Hf₂TiSe₆ in P3̄m1 by LDA (remark: doubtful) → DOS within ~0.4 eV of E_F 0.221 states/eV per atom
CoAgCu₂ in P3m1 by PBEsol → DOS within ~0.4 eV of E_F 0.730 states/eV per atom, DOS spin polarization near E_F -52.58 %, max. atomic spin moment m_s 1.689 μ_B
A15 Nb₃Sn by r2SCAN+rVV10 → DOS within ~0.4 eV of E_F 1.121 states/eV per atom
Zr₃PtS₄Te₄ in Pm by r2SCAN+D3(BJ) → DOS within ~0.4 eV of E_F 0.174 states/eV per atom
Nb₂CN in P4/mmm by LDA → DOS within ~0.4 eV of E_F 0.432 states/eV per atom
MoReS2Te2 in Imm2, N substituting for S (next to 1 Mo and 2 Re), 25% N by PBE (remark: doubtful: the average over energy may be far from the value at the Fermi level itself, and can even change the other way) → DOS within ~0.4 eV of E_F 0.484 states/eV per atom
HfIr₃ in Pm3̄m, Mn_Hf, 1/8 substitution by PBEsol → DOS within ~0.4 eV of E_F 0.703 states/eV per atom
Ge₂InSbTe₅ in P3m1 by rVV10 → DOS within ~0.4 eV of E_F 0.348 states/eV per atom
hexagonal close-packed Li, Mg_Li, 1/48 substitution by BLYP → DOS within ~0.4 eV of E_F 0.461 states/eV per atom
Al4HfZrC5 in Cm, Si substituting for C (site 5 of 5), 1 in 15 by PBE → DOS within ~0.4 eV of E_F 0.178 states/eV per atom
ordered Hf₀.₅Zr₀.₅N in P6̄m2, P_N (site 2 of 4), 12.5% P doping by PBEsol → DOS within ~0.4 eV of E_F 0.265 states/eV per atom
ordered MoSe₀.₇₅Te₁.₂₅ in Pm by r2SCAN+D3(BJ) → DOS within ~0.4 eV of E_F 0.284 states/eV per atom
YSc₂N₃ in P3̄m1, C_N (next to 3 Sc and 3 Y), 1/12 substitution by LDA (remark: doubtful) → DOS within ~0.4 eV of E_F 0.171 states/eV per atom
InGaNSb in P3m1, Sn_Ga, 25% Sn doping by WC → DOS within ~0.4 eV of E_F 0.257 states/eV per atom
Hf₃NbN₄ in Pm3̄m, V_N (q = 0) (next to 4 Hf and 2 Nb), 32 atoms per supercell by PBE → DOS within ~0.4 eV of E_F 0.351 states/eV per atom
6R-TaS2 in R3m by optB88-vdW → DOS within ~0.4 eV of E_F 0.524 states/eV per atom